Calculations on H3PO4-promoted Si–N hydrolysis of the silicon nitride model cluster Si(OH)3-NHSiF3 in water (1 M etchant, 3 more waters treated explicitly, associative channel, distinct from the lowest-lying path found) with LC-ωPBE-D3(BJ)/SMD//B3LYP-D4 (remark: this method missed its lab check; ωB97M-V's Si-N barriers are far below those from measured etch rates) yield an activation free energy at 25 °C (largest rise from the reactants or any earlier minimum) of 75.4 kJ mol⁻¹. With DLPNO-CCSD(T)/CBS//B3LYP-D4 plus ωB97M-V/SMD solvation, we obtain for OH⁻ attack on a SiH2(GeH3)-GeH3 cluster representing SiGe with Si–Ge bond rupture in aqueous medium (no further explicit waters, etchant at 1 mol/L, an alternative to the lowest path found, direct path with no adduct) (remark: this method missed its lab check; with so few waters the barrier may be far off; ωB97M-V's barriers for Ge and SiGe are far above those from measured etch rates) an activation free energy at 25 °C (largest rise from the reactants or any earlier minimum) of 35.8 kJ mol⁻¹.